When a defect pair of substitutional Sn on the Si site and substitutional Mg on the Si site in quartz (SiO2) in P3221 (total magnetic moment 1 μB for q = -1 and 0 μB for q = -2, metastable configuration at q = -2) is calculated with DD-r2SCAN (remark: such values missed their lab check), the photon energy of vertical emission on electron capture at charge -1, if radiative is 3.64 eV, the E_abs for electron photoemission to the conduction band from q = -2 (vertical) is 6.85 eV, the vertical emission energy for radiative hole capture at charge state -2 is 3.73 eV and the E_opt (vertical), hole photoionization to the valence band from charge -1 is 6.94 eV.